When ScNiB2 (Pnma) is calculated with r²SCAN, the ΔE_f is -0.70 eV/atom. We ran r²SCAN on Ag3O4Sb (P41) and found that its ΔE_f is -0.77 eV/atom. We ran rev-vdW-DF2 on CdGa4SSb4 (R3m) and found that its ΔE_f is -0.23 eV/atom. We ran r²SCAN on GeHoMn (Pnma) and found that its ΔE_f is -0.71 eV/atom. We ran r2SCAN+U on CrMgO7P2 (C2) and found that its ΔE_f is -2.60 eV/atom. When Al4GdNd3O12 (Pm) is calculated with r²SCAN, the ΔE_f is -3.57 eV/atom. We ran r²SCAN on zinc-blende manganese telluride and found that its ΔE_f is -0.59 eV/atom. In the lab, MnTe (P63/mmc) shows a formation enthalpy of -26.6 kcal/mol, or -0.577 eV/atom (298 K, calorimetry). We ran r²SCAN on CaRu3Ta2 (P-3m1) and found that its ΔE_f is -0.22 eV/atom. We ran r²SCAN on ordered CoGa0.5Al0.5 (P4/mmm) and found that its ΔE_f is -0.37 eV/atom. When As5K2NdO15 (Cc) is calculated with r²SCAN, the ΔE_f is -1.74 eV/atom. We ran r²SCAN on C5Hf4U (R-3m) and found that its ΔE_f is -0.91 eV/atom. We ran r²SCAN on Fe6Sn23 (Fm-3m) and found that its ΔE_f is 0.24 eV/atom. We ran r²SCAN on AgMnPd2 (I4/mmm) and found that its ΔE_f is -0.30 eV/atom. When cesium hexafluoroantimonate (R-3) is calculated with optB86b-vdW, the ΔE_f is -2.66 eV/atom. We ran PBEsol on ordered In0.5Ga0.5Bi (I-42d) and found that its ΔE_f is 0.06 eV/atom. We ran HSE06+D3 on ordered TlSe0.5S0.5 (Fmmm) and found that its ΔE_f is -0.31 eV/atom. We ran r²SCAN on Bi12ScO20 (I23) and found that its ΔE_f is -1.42 eV/atom. When Cu3Nb2O8 (P-1) is calculated with HSE06, the ΔE_f is -1.81 eV/atom. We ran r²SCAN on Nd3Ta2N6 (I4/mmm) (no spin) and found that its ΔE_f is -1.58 eV/atom. When La2Te (R-3m) is calculated with r²SCAN, the ΔE_f is -1.07 eV/atom. We ran r²SCAN on PrVGe3 (P63/mmc) and found that its ΔE_f is -0.59 eV/atom. When HoRh3Si7 (R-3c) is calculated with r2SCAN+rVV10, the ΔE_f is -0.71 eV/atom. When CdI2-type zirconium diselenide is calculated with optB86b-vdW, the ΔE_f is -1.37 eV/atom. We ran r²SCAN on Br9Cr2Cs3 (P63/mmc) and found that its ΔE_f is -1.57 eV/atom. When InSn3Te4 (P4/mmm) is calculated with r2SCAN+rVV10, the ΔE_f is -0.30 eV/atom. When S4SnZn2 (I-4) is calculated with r2SCANh, the ΔE_f is -0.76 eV/atom. We ran r²SCAN on Al5W (P6322) and found that its ΔE_f is -0.18 eV/atom. We ran r2SCAN+U on BaCoO2 (P3121) and found that its ΔE_f is -2.09 eV/atom. We ran r²SCAN on Ge2NiY3Zn3 (P-62m) and found that its ΔE_f is -0.71 eV/atom. We ran r²SCAN on Zr3Co8Cu (R3m) and found that its ΔE_f is -0.17 eV/atom. We ran r2SCAN+U on FeO6PtSb (P-31c) and found that its ΔE_f is -1.31 eV/atom. When Tl2CS3 (C2/c) is calculated with HSEsol, the ΔE_f is -0.07 eV/atom. In the lab, Tl2CS3 (phase not stated) shows a formation enthalpy of -87.9 kJ/mol (298 K).